First-principles data

Formula & Space group & System & Theory & Remark & Result & observed \\
\hline
orthorhombic perovskite BaTiO₃ & - & - & HSE06 hybrid DFT & - & calculated smallest valence-to-conduction band gap at the same k-point 3.998 eV & BaTiO3 (tetragonal, P4mm): smallest direct gap = 3.05 eV (single crystal, 298 K, from k^2 extrapolation, optical absorption edge) \\
NbMoWPt₂Si₆ & P1, No. 1 & ordered P1 structure with 100% unlike-atom pairs & r²SCAN+SOC & doubtful: the average over energy may be far from the value at the Fermi level itself, and can even change the other way & average DOS within approximately ±0.4 eV of the Fermi level 0.437 states/eV per atom & - \\
NbCrMo₆ & P4/mmm, No. 123 & - & DFT-LDA & - & average DOS within approximately ±0.2 eV of the Fermi level 0.609 states/eV per atom & - \\
AgLi₂LaBi₂ & P3̄m1, No. 164 & - & r2SCAN meta-GGA & - & directionally averaged hole effective mass (harmonic mean) 0.275 mₑ; arithmetic mean of the Voigt and Reuss shear moduli 14.46 GPa; modulus of elasticity (Hill average) 39.22 GPa; elastic stiffness c11 86.45 GPa; elastic stiffness c12 24.35 GPa & - \\
K2MnF5 & P4/mmm & - & PET-OMat-S (machine-learned potential) & not the ground state & arithmetic mean of the Voigt and Reuss shear moduli 7.67 GPa; modulus of elasticity (Hill average) 20.60 GPa; elastic stiffness c11 37.59 GPa; elastic stiffness c12 4.63 GPa; elastic stiffness c13 11.03 GPa; elastic stiffness c33 84.02 GPa & - \\
C3H3BrN2O3 & P21/m & - & HSE06+D3 & - & calculated band gap 4.31 eV & - \\
monoclinic AlNbO₄ & - & - & WC & doubtful & directionally averaged hole effective mass (harmonic mean) 3.024 mₑ & - \\
SrCa₂Te₃ & P3̄m1, No. 164 & - & SCAN & - & directionally averaged hole effective mass (harmonic mean) 0.356 mₑ; median of the energy distribution of optical transitions 5.355 eV & - \\